Calculated properties

## a free-standing (011) film of 8 cation layers cut from monoclinic (P21/c) Hf0.5Zr0.5O2, Hf and Zr in alternate planes, with 5 H2O taken up on each face per 38 Å² cell
r²SCAN+rVV10 results
remark: not checked against measurements; some molecules are loosely bound and turn easily; sensitive to the arrangement of H
absolute vacuum-level difference between the two surfaces: 0.01 eV
change in ionization potential relative to the bare film (from the bulk VBM, averaged over both surfaces): -0.50 eV

## interstitial B at the coincidence interface of Si-terminated CoSi2(111) with two sheets of graphene, most stable site, one solute atom per 1.10 nm², matched at 3:7 surface cells, rotated by 10.9°, graphene strained by 0.1% and 0.1%
r²SCAN+rVV10 results
remark: an idealized interface, with no sites tried inside the graphene
solute-to-nearest-Si distance for the B solute: 1.97 angstrom
solute-to-nearest-Co distance for the B solute: 2.18 angstrom
B solute charge from Bader analysis: -0.88 e
V_Vor(B solute): 12.2 Å3

## Ru (space group P63/mmc), Nb on Ru's site at the top of the slip by 1/3[1-100] on (0001)
DFT (r2SCAN) results
Bader charge of Nb at the site nearest the fault plane: 1.29 e
distance between niobium and its closest atom, for Nb on the site nearest the fault plane: 2.66 angstrom
net atomic charge of Nb from Bader analysis, far from the fault: 1.32 e
distance between Nb and its closest neighboring atom, far from the fault: 2.675 angstrom
relaxation volume Ω_rel in the bulk-like region distant from the fault: 4.0 Å3

## bare W(110), reaction HfCp2Cl2 → HfC10H8Cl* + H* + H* + Cl* (in which further bonds part too; HfCp2Cl2 = dichlorobis(cyclopentadienyl)hafnium), 1.13 nm² cell, gas at 10 Pa
transition-state theory on r²SCAN+rVV10 results
remark: this method missed its lab check on sticking probabilities; other bonds change too; the adsorbed molecule has a nearly broken bond; the saddle covers only part of the step; the saddle may be that of another motion; with estimated vibrations
log10 of the net rate per site in s⁻¹ at 150 °C, for this reaction in the absence of competing ones: 4.1
log10 of the net rate per site in s⁻¹ at 250 °C, for this reaction in the absence of competing ones: 4.1
log10 of the net rate per site in s⁻¹ at 350 °C, for this reaction in the absence of competing ones: 4.0
log10 of the net rate per site in s⁻¹ at 450 °C, for this reaction in the absence of competing ones: 4.0

## amorphous In-Ga-Zn-O (In:Ga:Zn = 2:2:1), In atom (bonded to 6 O at 2.03 to 2.42 Å), quenched structure 5, no defects
DFT (r2SCAN) results
remark: such values missed their lab check, which had only other elements; a learned potential made the glass
¹¹⁵In NQCC (C_Q): -362 MHz
EFG tensor asymmetry: 0.81

## oxygen-vacancy–nitrogen complex near the interface of an amorphous Al2O3 film on amorphous SiO2, 0.6 Å into the a-Al2O3 from interface 1
hybrid DFT (HSE06) results
remark: one site in one model; includes a wider rearrangement of the stack; this method missed its lab check
(0/-1) charge transition level above the a-Al2O3 VBM: 3.23 eV

## sinoite (Si2ON2), interstitial tantalum atom
DFT (r2SCAN) results
Bader charge on Ta for defect charge state q = +4: 2.46 e
Bader charge on Ta for defect charge state q = +3: 1.98 e
Bader charge on Ta for defect charge state q = 0: 1.20 e
Bader charge on Ta for defect charge state q = -1: 1.03 e
Bader charge on Ta for defect charge state q = -2: 2.05 e
Bader charge on Ta for defect charge state q = -3: 0.64 e

## gaseous AlHFCl⁺, doublet, cation of: chlorofluorohydridoaluminium
ωB97X-D3(BJ) results
harmonic normal-mode frequency no. 1 of 6 counted from the lowest: 158 cm-1
harmonic normal-mode frequency no. 2 of 6 counted from the lowest: 242 cm-1
harmonic normal-mode frequency no. 3 of 6 counted from the lowest: 429 cm-1
harmonic normal-mode frequency no. 4 of 6 counted from the lowest: 579 cm-1
harmonic normal-mode frequency no. 5 of 6 counted from the lowest: 976 cm-1
harmonic normal-mode frequency no. 6 of 6 counted from the lowest: 1287 cm-1

## P21/c Hf0.5Zr0.5O2 with 6.25% of the cations replaced by La, charge-balanced by O vacancies at 1.56% site concentration, film constrained in plane to the (111) net of the polar phase, biaxially strained by -3%, own lowest-energy orientation, alloy modeled by one Hf15Zr15La2O63 SQS
DFT (PBEsol) results
remark: not checked against measurements
energy relative to the polar orthorhombic Pca2_1 film: 20.9 meV per formula unit

## 4H-SiC, hydrogen–aluminum defect pair (H_i–Al_Si), lowest-energy structure taken separately for each charge
hybrid DFT (HSE06) results
remark: not checked against measurements
V_rel (q = 0): 6.4 Å3
strain derivative of the formation energy in charge state 0 under tensile biaxial strain in the (001) plane: -159 meV/%
rate of change of the formation energy with uniaxial-stress tensile strain along [100], q = 0, lowest value over orientations: -71 meV/%
strain derivative of the defect formation energy for uniaxial stress along [100] (tensile strain positive), charge state 0, maximum over defect orientations: -59 meV/%

## wurtzite-structure AlN containing 4.17 at.% magnesium and 2.08 at.% vanadium relative to total cations, σ = 0, Al45Mg2VN48 SQS (one configuration), homogeneous P reversal, wurtzite → h-BN-like → inverted wurtzite
r²SCAN+rVV10 results
average displacement of the anions with respect to the cations: 1.172 angstrom
anion effective charge Z_eff averaged over its displacement: -2.98 e

## second intermediate in the aqueous cleavage of the Ge-O bond of Ge(OH)3-OSi(OH)3 (a cluster model of SiGe's oxide) by water, 3 further explicit waters, in pure water, associative path; at this point: adduct
B3LYP-D4/C-PCM results
Ge–O distance to the leaving group: 1.895 angstrom

## gas-phase dissociative electron attachment e⁻ + Sn(tBu)(NMe2)3 → Sn(tBu)(NMe2)2 + NMe2⁻
B2GP-PLYP-D3(BJ)//ωB97X-D3(BJ) results
remark: not checked against measurements
Eth (thermochemical, 0 K): 2.03 eV

## wurtzite-structure GaN containing 16.7 at.% magnesium and 16.7 at.% silicon relative to total cations, zero stress, single Ga32Mg8Si8N48 SQS, monodomain state
r²SCAN+rVV10 results
clamped-ion contribution to the piezoelectric constant e33: -0.71 C m⁻²
internal-strain part of the piezoelectric stress constant e33: 1.63 C m⁻²
clamped-ion C33: 461 GPa

## alpha-quartz SiO2 (space group P3221), As on Si's site next to a vacancy of Si, charge 0, spin 1/2, about C1 symmetry, nucleus: Si with 4 O at 1.60 to 1.61 Å, 4.13 Å from the atom with the most spin
DD-PBE0 on HSE06 geometries results
Voronoi atomic spin population ρ: 0.000 electrons

## p(2×2) asymmetric-dimer structure of clean Si(100), reaction SiH3Cl → SiH3* + Cl*, supercell area of 1.18 nm²
r²SCAN+rVV10 results
remark: this method missed its lab check on barriers; a lower path may exist
activation energy from the adsorbed state: 0.16 eV
apparent activation energy relative to the separated reactants: -0.32 eV

## Ge–H bond-breaking reaction between the OH⁻ anion and the Ge model cluster GeH(GeH3)2-H with water as solvent, 3 more waters included explicitly, 1 mol dm⁻³ etchant, proceeds directly with no adduct
ωB97M-V/SMD//B3LYP-D4 results
remark: this method missed its lab check; the change with temperature is unreliable; rough, as its top isn't a saddle; ωB97M-V's barriers for Ge and SiGe are far above those from measured etch rates
overall free-energy barrier ΔG‡ (80 °C, largest climb from the reactants or any earlier minimum): 131.0 kJ/mol
log10 of the Eyring rate constant per bond (s⁻¹) at 80 °C and 1 M etchant: -6.5

## gaseous CH2Br2, name: dibromomethane
ωB97X-D3(BJ) results
net atomic charge of carbon in the Hirshfeld scheme: -0.07 e
q_Hirshfeld per H atom: 0.07 e
q_Hirshfeld per Br atom: -0.03 e

## amorphous In-Ga-Zn-O (In:Ga:Zn = 1:1:2), Zn atom (bonded to 4 O; 3.94 Å from the defect) at interstitial H (charge +1; as a hydroxyl; nearest metals Zn at 2.3 Å, Zn at 2.5 Å, Ga at 2.5 Å, In at 2.9 Å and Ga at 3.0 Å)
LAK on r²SCAN geometries results
remark: such values missed their lab check; a learned potential made the glass
electric quadrupole interaction constant C_Q(⁶⁷Zn): -8.2 MHz

## S-substituted monoclinic HfO2(-111) (10.7 O/nm² replaced, initially bare surface), reaction O(surface) + H2S(g) → S(surface) + H2O(g), cell area 1.31 nm²
RPA@PBEsol//r²SCAN+rVV10 results
remark: not checked against measurements; a rebuilt layer, which a real surface needn't reach
average reaction energy from zero to this coverage: 0.52 eV

## Ga-O bond breaking by HF(aq) in Ga2O3 modeled as a Ga(OH)2(H2O)-OGa(OH)2(H2O) cluster, with 3 extra explicit water molecules and 1 M etchant, route where the new group first attaches to the metal
r²SCAN-D4/SMD//B3LYP-D4 results
remark: this method missed its lab check; the change with temperature is unreliable; the metal has fewer neighbors than in many solids, so may react far more easily than its film; the metal may hold too few waters; ωB97M-V's barriers on metals are below measured ones; forms with a further bridge, which can be much lower, were left out
log10 of the Eyring rate constant per bond (s⁻¹) at 80 °C and 1 M etchant: 8.2

## AlCl(ads) on Rh(211)
detailed balance with unit sticking on r²SCAN+rVV10//rev-vdW-DF2 results
remark: the same calculation in rev-vdW-DF2 missed its lab check on binding energies; the slab's lower magnetic state isn't used
base-10 logarithm of the desorption rate constant in s⁻¹ at 200 °C: -33.4
base-10 logarithm of the desorption rate constant in s⁻¹ at 300 °C: -24.9
base-10 logarithm of the desorption rate constant in s⁻¹ at 400 °C: -18.9

## clean MgO(100), etch step *MgBr + HBr(g) → *MgBr-Br + H (on 1 O) (HBr splitting its H-Br bond; once the site has reacted with 1 HBr), in-plane cell area of 1.41 nm²
rev-vdW-DF2//r²SCAN+rVV10 results
remark: not checked against measurements; a barrierless path may exist; a lower path may exist
activation barrier relative to the adsorbed reactants: 0.31 eV
ETS (relative to separated reactants): -0.36 eV

## InGaZnO4 (space group P2/m, #10), oxygen–silicon defect pair (O_i–Si_Ga), cation-ordered cell, minimum-energy defect configuration for every charge state
hybrid DFT (HSE06) results
remark: not checked against measurements
formation enthalpy change ΔHf of the defect (q = -1, EF = E_VBM) at -1.5% hydrostatic volumetric strain: 28 meV
formation enthalpy change ΔHf of the defect (q = -1, EF = E_VBM) at +1.5% hydrostatic volumetric strain: -34 meV
ΔE_form (-2% biaxial strain, (001) plane, q = -1, EF at VBM): 397 meV
ΔE_form (+2% biaxial strain, (001) plane, q = -1, EF at VBM): -404 meV
formation energy relative to the unstrained crystal at -1% strain under [100] uniaxial stress, charge -1, Fermi energy at the valence band edge: 36 meV
formation energy relative to the unstrained crystal at +1% strain under [100] uniaxial stress, charge -1, Fermi energy at the valence band edge: -39 meV

## H/Cu(110) with 5.6 H atoms nm⁻² adsorbed on the originally clean surface, removal of one surface atom as CuH(g), cell area 0.72 nm²
r²SCAN+rVV10 results
remark: not checked against measurements; an upper bound
removal energy at the easiest site found, with any ligands taken from the surface: 4.11 eV

## wurtzite-structure AlN containing 4.17 at.% lithium and 4.17 at.% tantalum relative to total cations, zero stress, single Al44Li2Ta2N48 SQS, monodomain state
DFT (PBEsol) results
remark: not checked against measurements
elastic constant C11: 346 GPa
elastic constant C12: 132 GPa
elastic constant C13: 109 GPa
elastic constant C33: 300 GPa
elastic constant C44: 103 GPa

## clean Ir(111), surface Ir atom (bonded to 9 Ir, and to O of the adsorbate; 0.1 Å above the adsorbate-free surface's top heavy atom; one of 2 alike) beside the adsorbed product of the step MoO2Cl2 → MoO2Cl* + Cl*, surface concentration Γ = 0.98 nm⁻²
PBEsol ΔSCF on r²SCAN+rVV10 geometries results
remark: its lab check passed, but had no case like this; the product may have lower forms
Ir 4f7/2 core-level binding energy relative to EF (calibrated against one experimental peak): 60.68 eV
Ir 4f7/2 chemical shift referenced to the substrate's own Ir 4f7/2 line: -0.13 eV

## one Pd atom on defect-free freestanding single-layer 1H-MoTe2
RPBE on r²SCAN+rVV10 geometries results
remark: the same calculation in r2SCAN+rVV10 missed its lab check
E_bind at the most favourable binding site, free-atom reference, positive when bound: 1.76 eV
transition-state energy relative to the isolated atom, for passage through the sheet: -0.51 eV

## the gas-phase ion-pair formation e⁻ + C2F5 → CF3⁺ + CF2⁻ + e⁻, parent molecule: pentafluoroethyl radical
B2GP-PLYP-D3(BJ)//ωB97X-D3(BJ) results
remark: not checked against measurements
Eth (thermochemical, 0 K): 11.25 eV

## gas-phase reaction Si3H8 → SiH3SiSiH3 + H2
transition-state theory on CCSD(T)//PBE0-D3(BJ) with Lindemann falloff results
remark: the same calculation in ωB97M-V missed its lab check on main-group rates; the saddle lies below the separated products
log10 of the pressure-dependent rate constant in s⁻¹ at 300 °C and 100 Pa of N2: -5.1

## an adlayer of Al(CH3) on Mo(111), 1.2 nm² cell
r²SCAN+rVV10//rev-vdW-DF2 results
remark: not checked against measurements
E_form per adsorbate (mean, 0.8 nm⁻², reference states Al(s), CH4(g), H2(g)): -1.33 eV
E_form per adsorbate (mean, 2.5 nm⁻², reference states Al(s), CH4(g), H2(g)): -1.41 eV
E_form per adsorbate (mean, 4.2 nm⁻², reference states Al(s), CH4(g), H2(g)): -1.36 eV
E_form per adsorbate (mean, 5.8 nm⁻², reference states Al(s), CH4(g), H2(g)): -1.22 eV
E_form per adsorbate (mean, 6.7 nm⁻², reference states Al(s), CH4(g), H2(g)): -1.20 eV
E_form per adsorbate (mean, 8.3 nm⁻², reference states Al(s), CH4(g), H2(g)): -1.00 eV

## H-covered, 2×2-reconstructed InP(001) surface, reaction H(g) + H* → H2(g) (abstraction by a radical) at a surface P atom, a single H on every dimer, surface cell of 1.39 nm²
RPBE//r²SCAN+rVV10 results
remark: r2SCAN+rVV10 missed its lab check on barriers; no saddle was found
overall energy barrier including desorption (largest rise from any state to a later one): 0.00 eV